DFT results

the reaction Ir(CH2CHCH2)(CO)3* → Ir(CH2CCH2)(CO)3* + H* on Ir(211) / RPBE//rev-vdW-DF2 (remark: it probably has a faster way to split) / E$_{TS}$ − E$_{IS}$, with the adsorbed reactant as initial state 0.05 eV / E$_{a}$,app (from the gas-phase reactant) -1.67 eV
Ge_i in a-SiN:H ([H] = 20 at.%), most stable site in each amorphous cell, cell-averaged / PBEsol on r2SCAN geometries (remark: not checked against measurements; the glass is a bond-switching model; the guest binds to a flaw of the glass in some cells) / (0/2+) CTL above the VBM 1.10 eV
methylated amorphous SiO2 (a model of SiOCH), with 2.8 Si-CH3 and 1.4 OH per nm², H2O adsorbed on a full inhibitor layer of (dimethylamino)trimethylsilane (bound by SiMe3(NMe2) + H* → SiC3H9* + C2H7N; 0.7 per nm²), 1.45 nm² cell / transition-state theory on HSE06-D3(BJ)//r2SCAN+rVV10 (remark: r2SCAN+rVV10 missed its lab check on layers' densities and losses; one patch of a glass that a learned potential made; the slab may have a lower form) / E$_{a}$(molecular desorption, 250 °C) in the Arrhenius rate law 0.19 eV / log10 of the molecular desorption rate constant in s⁻¹ at 150 °C 12.2 / log10 of the molecular desorption rate constant in s⁻¹ at 250 °C 12.6 / log10 of the molecular desorption rate constant in s⁻¹ at 350 °C 12.9 / log10 of the molecular desorption rate constant in s⁻¹ at 450 °C 13.1
hydrogen-covered Si(001) with a (2×1) reconstruction, reaction GeCl2(g) + H* → GeHCl2* (insertion in a surface bond) at a surface Ge atom next to Ge, simulation box cross-sectional area: 2.36 nm2 / transition-state theory on r2SCAN+rVV10 (remark: not checked against measurements) / lg(k/s⁻¹) for passage over the barrier from the adsorbed state at 800 °C 7.3 / lg(k/s⁻¹) for passage over the barrier from the adsorbed state at 1000 °C 8.1
gaseous Al(C5Me5), name: (pentamethylcyclopentadienyl)aluminium / binary-encounter-Bethe (BEB) theory on Hartree-Fock orbitals with an ωB97M-V threshold (remark: not checked against measurements) / maximum total EI cross section 27.0 Å² / electron energy at the ionization cross section maximum 69 eV
polar orthorhombic HfO$_{2}$ (space group 29) with a cation-site Ce fraction of 6.25%, (111) film, -2% biaxial strain, Hf$_{30}$Ce$_{2}$O$_{64}$ SQS cell, homogeneous polarization switching via the tetragonal phase / r2SCAN+rVV10 (remark: the tetragonal structure is distorted) / V$_{TS}$ per cation 33.62 Å^3 / computed energy band gap (at the transition state) 2.6 eV
the reaction C2H4* → CH2CH* + H* on N-terminated ε-TaN(10-11) / RPBE//rev-vdW-DF2 / E$_{TS}$ − E$_{IS}$, with the adsorbed reactant as initial state 0.75 eV / E$_{a}$,app (from the gas-phase reactant) -0.55 eV
gas-phase ion-pair formation e⁻ + SiMe3(tBu) → SiMe3⁻ + tBu⁺ + e⁻ / r2SCAN-D4//ωB97X-D3(BJ) (remark: not checked against measurements) / thermodynamic threshold (T = 0 K) 9.20 eV
the reaction Ru(dmpd)2* + H* → Ru(dmpd)* + Hdmpd* on Ru(0001) precovered with 10.1 H per nm², 1.59 nm² cell, Hdmpd: 2,4-dimethyl-1,3-pentadiene, dmpd: 2,4-dimethylpentadienyl / harmonic transition-state theory on r2SCAN+rVV10//rev-vdW-DF2 (remark: the same calculation in rev-vdW-DF2 missed its lab check on clean surfaces' barriers; the search may have missed a lower arrangement of the layer; the path may rise further; the barrier may be too low, as DFT didn't follow the whole path; a lower path may have been missed; only an estimate, as no saddle converged; may be too fast, as any rise to the separated fragments isn't counted) / 200 °C forward rate constant per site at unit coverages, log10(k/s⁻¹) -1.4 / 300 °C forward rate constant per site at unit coverages, log10(k/s⁻¹) 1.3 / 400 °C forward rate constant per site at unit coverages, log10(k/s⁻¹) 3.2
amorphous phase of In-Ga-Zn-O with 4:2:3 cation stoichiometry, O atom (bonded to 2 In and 2 Zn; 3.93 Å from the defect) at interstitial H (charge -1; as a hydroxyl; nearest metals Ga at 2.2 Å, Zn at 2.2 Å, Ga at 2.5 Å, Zn at 2.6 Å and In at 3.1 Å) / r2SCAN meta-GGA (remark: not checked against measurements; a learned potential made the glass; metals trap two of the electrons, and in HSE06 such forms are almost never as stable as charge +1; includes a lasting rearrangement of the glass; without the cell's charged background, about 0.2 eV higher per unit of positive charge; with the core hole its sign may differ) / O 1s BE shift (initial state only) vs. mean O BE of the defect-free film -0.21 eV / defect-induced initial-state shift in the O 1s binding energy of the same atom -0.32 eV
CoSi in P213, free-standing 0.76 nm thick (111) film, 12 atomic layers, unlike faces with the top one Co-terminated and cut 0.71 Å above the next Si layer, 300 K, current along [10-1] / RPBE on rescaled r2SCAN geometries (remark: not checked against measurements; functionals differ widely on its moments) / width-normalised ballistic conductance for a chemical potential shift of -0.2 eV 1.84 G₀/nm / width-normalised ballistic conductance for a chemical potential shift of -0.1 eV 2.41 G₀/nm / width-normalised ballistic conductance for a chemical potential shift of +0.1 eV 3.09 G₀/nm / width-normalised ballistic conductance for a chemical potential shift of +0.2 eV 2.09 G₀/nm
baddeleyite (ZrO$_{2}$), point defect v$_\text{O}$, ground-state configuration in each charge state / r2SCAN meta-GGA (remark: the supercell may bias an open shell's anisotropy; not checked against measurements) / lowest principal value of the force dipole tensor at defect charge q = +1, Fermi level at the top of the valence band (positive when it dilates the crystal) -3.7 eV / middle of the three eigenvalues of the elastic dipole P, charge state q = +1, Fermi level pinned at the VBM, P > 0 for expansion -1.1 eV / largest principal value of the elastic dipole tensor in charge state +1 with the Fermi level at the VBM (positive for lattice expansion) 0.4 eV
Si(100)-2×1:H, with a single H on every dimer atom, inhibitor layer of acetylacetone (enol) (bound by Hacac + H* → C5H7O2* + H2), grafting density 0.8 molecules/nm², 1.18 nm² simulation cell / r2SCAN+rVV10 (remark: this layer may not form) / mean O-Si bond length to the surface 1.84 angstrom / mean Bader charge of the largest adsorbed fragment of a molecule -0.96 e / Δμ$_{z}$ of the cell relative to the uninhibited surface, with z along the outward normal and positive meaning positive end outward 0.73 e Å
amorphous In-Zn oxide (In:Zn = 1:1), O atom (bonded to 1 In and 3 Zn; 2.62 Å from the defect) at an O vacancy holding two H (charge +2; as one H on metal and a hydroxyl; the missing O was bonded to 3 In and 1 Zn; nearest metals Zn at 1.9 Å, In at 2.2 Å, In at 2.2 Å, In at 2.7 Å and Zn at 3.3 Å) / r2SCAN meta-GGA (remark: such values missed their lab check; a learned potential made the glass; the structure isn't a minimum in HSE06) / C_Q(¹⁷O) -2.29 MHz / η$_{Q}$ 0.54
bare Cu(111), reaction MoO2Cl2 → MoO2Cl* + Cl*, 0.88 nm² cell / r2SCAN+rVV10 (remark: not checked against measurements) / ΔE$_{rxn}$ (separated reactants → adsorbed products, surface annealed) -1.91 eV
amorphous Si3N4 with 4.3 NH2 and 4.3 NH per nm², tris(acetylacetonato)ruthenium adsorbed, 2.33 nm² cell / rev-vdW-DF2//r2SCAN+rVV10 (remark: not checked against measurements; one patch of a glass that a learned potential made; the slab has a lower form) / molecular adsorption energy, E(surface + molecule) − E(surface) − E(molecule) -0.99 eV
SiH$_{2}$(CH$_{3}$)$_{2}$(ads) → SiH(CH$_{3}$)$_{2}$(ads) + H(ads) on the Mo(110) surface / RPBE//rev-vdW-DF2 (remark: it probably has a faster way to split) / E$_{TS}$ − E$_{IS}$, with the adsorbed reactant as initial state 0.02 eV / E$_{a}$,app (from the gas-phase reactant) -1.14 eV
gaseous Y(SiH3)Cl2, name: dichloro(silyl)yttrium / CCSD(T)//ωB97X-D3(BJ) (remark: not checked against measurements) / IE_v 8.99 eV / AIE 8.22 eV / EA_v 1.42 eV / adiabatic EA 1.61 eV / first VDE of the corresponding monoanion 1.74 eV
the gas-phase dissociation AgCp → Ag + Cp / ωB97M-V//ωB97X-D3(BJ) (remark: not checked against measurements) / bond dissociation energy D_0 1.56 eV
amorphous gallium-zinc oxide (5:1 Ga:Zn), Ga atom (bonded to 4 O; 3.61 Å from the defect) at an O vacancy holding one H (charge -1; as H on metal; the missing O was bonded to 2 Ga and 2 Zn; nearest metals Ga at 1.4 Å, Ga at 1.7 Å, Ga at 2.1 Å, Ga at 3.0 Å and Ga at 3.6 Å) / LAK on r2SCAN geometries (remark: such values missed their lab check; a learned potential made the glass; metals trap two of the electrons, and in HSE06 such forms are almost never as stable as charge +1; the sign means little, as η is near 1) / ⁷¹Ga NMR quadrupolar coupling parameter C_Q 7.2 MHz
hydroxylated monoclinic HfO2(-111), with 2.3 terminal OH and 2.3 bridging OH per nm², O atom (bonded to C, and to Hf of the surface) of intact adsorbed acetone, coverage 0.76 per nm² / HSE06 ΔSCF on r2SCAN+rVV10 geometries (remark: its lab check passed, but had no case like this; a bond of the surface opens) / O 1s core ionization energy (relative to the vacuum level of the surface with no adsorbate, calibrated using one experimental peak) 535.99 eV / binding energy offset of the oxygen 1s photoemission peak from the substrate's own peak 0.80 eV
NaCl-type GaN with 4.17% Zn and 4.17% Zr substitution on the cation sublattice, cell and ions relaxed to zero stress, single Ga$_{44}$Zn$_{2}$Zr$_{2}$N$_{48}$ SQS cell / r2SCAN+rVV10 / ECN(Ga) 5.9 / mean bond length at Ga sites 2.109 angstrom / ECN(Zr) 6.0 / mean bond length at Zr sites 2.184 angstrom / ECN(Zn) 6.0 / mean bond length at Zn sites 2.195 angstrom
single W adatom on one-layer WSe$_{2}$ / r2SCAN+rVV10 (remark: this method missed its lab check on metal adatoms; one such structure, met by chance) / ΔE$_{ads}$ relative to the free atom, after incorporation into or rearrangement of the surface -3.949 eV
H$_{2}$O* dissociation to OH* + H* on the IrAl(110) surface exposing both Al and Ir / optB88-vdW//rev-vdW-DF2 (remark: not checked against measurements) / reaction energy with each species adsorbed separately -0.61 eV